a-InGaZnO4 (cooling rate 3 K/ps), O atom (bonded to 2 In and 1 Ga; 3.57 Å from the defect) at an O vacancy holding two H (charge +2; as one H on metal and a hydroxyl; the missing O was bonded to 2 In and 1 Ga; nearest metals Ga at 1.9 Å, In at 2.0 Å, In at 2.3 Å, Ga at 3.3 Å and Zn at 3.6 Å)
functional: DFT-r2SCAN
remark: not checked against measurements; a learned potential made the glass; without the cell's charged background, about 0.2 eV higher per unit of positive charge; with the core hole its sign may differ
initial-state ΔBE(O 1s) vs. the O mean in the defect-free film: 0.17 eV
initial-state O 1s core-level shift (CLS) from the same atom's binding energy in the pristine structure: 0.11 eV